[r²SCAN] Ag₄Cd₈Pb (space group #139): mass per unit volume = 9.36 g/cc, decomposition energy ΔE_d (compound minus competing phases) = 14 meV per atom, cohesive energy (E_coh) = 1.80 eV/atom, DOS at E_F = 0.20 per eV per atom
[r²SCAN] ZnBe3Te4 (space group I-42m), (102) surface: VBM depth below vacuum = 5.52 eV
[r²SCAN] FeGa₂Al₆ (space group #125): net magnetic moment μ = 0.00 μB per atom
[BEEF-vdW, on RPBE's structures] orthorhombic strontium molybdate(IV), (101)-oriented surface: O adsorption energy (BEEF-vdW) = -1.65 eV
[r2SCAN+rVV10] AgZn₂InS₄ (space group #82): net magnetic moment μ = 0.00 μB per atom
[r2SCAN+rVV10] InAsTe (space group #62): mass per unit volume = 5.81 g/cc, decomposition energy ΔE_d (compound minus competing phases) = 69 meV per atom, cohesive energy (E_coh) = 2.98 eV/atom; vs measured: InAsTe (cubic): density 6.1 g/cm³ (calculated from lattice parameter, X-ray diffraction)
[r²SCAN] (001)-oriented KGd(CO₃)₂ surface (space group #26): surface energy per unit area = 0.50 J m⁻²
[r²SCAN] Ho₂O₂Se (space group #164): electron effective mass for density of states calculations = 1.00 m0, hole density-of-states effective mass = 1.97 m0, closest approach in energy of the next band to the lowest conduction band in the vicinity of the CBM = 2.29 eV, m*_e along the lightest axis = 0.58 m0, maximum directional electron effective mass = 0.78 m0, abs(E_c↑ − E_c↓) = 0.00 eV